With ωB97M(2)//PBE0-D3(BJ), we obtain for the gas-phase reaction GaH2Et → GaH3 + C2H4 (remark: the same calculation in ωB97M-V missed its lab check) an enthalpy of activation at 298 K (one step) of 137.7 kJ/mol. With ωB97M-V//ωB97X-D3(BJ), we obtain for the gas-phase conversion of InF3 to In(SiH3)F2 via silylation by SiH4 with release of HF (remark: not checked against measurements) an enthalpy of activation at 298 K (singlet pathway, from separated reactants) of 86.3 kJ/mol.